{"compound": "RbGaF₄", "space_group": "Cmcm", "method": "DFT-HSE06", "calculated direct band gap [eV]": 8.19}
{"compound": "K2O2", "space_group": "P-62m", "method": "DFT-HSE06", "calculated direct band gap [eV]": 4.16}